{"formula": "h-BN", "sg": "P63/mmc", "case": "N on B's site, at the measured lattice, charge -1, spin 1/2, about Cs symmetry, nucleus: B with 3 N at 1.42 to 1.45 Å, 5.25 Å from the atom with the most spin, mean of 2 alike", "xc": "HSE", "remark": "a lower, rearranged state exists", "nuclear quadrupole coupling constant of ¹¹B [MHz]": 3.70, "quadrupolar asymmetry parameter ηQ": 0.13, "Voronoi spin population of the atom [electrons]": 0.002, "atomic p spin population ρp (PAW sphere) [electrons]": 0.002}